Simulation summary

Task: estimate the RPBE//r2SCAN+rVV10 result for the reaction CoCl2(CO)* + CO(g) → CoCl2(CO)2* at the added Co atom (originally bonded to 3 Co) on Co(0001) with an adatom (1.31 nm² cell) (remark: not checked against measurements; a state may be metastable).
Answer: reaction energy of the ligand's uptake -0.87 eV